{"compound": "substitutional Al at the Ru site of the Σ5 (310)[001] symmetric tilt grain boundary in CsCl-type RuAl", "system": "Ru-site substitution 0.6 Å off the boundary plane, one antisite per 0.84 nm² of boundary", "method": "r²SCAN", "remark": "not checked against measurements", "energy of the segregated solute minus that of the solute on a substitutional site in bulk RuAl [eV]": 0.32}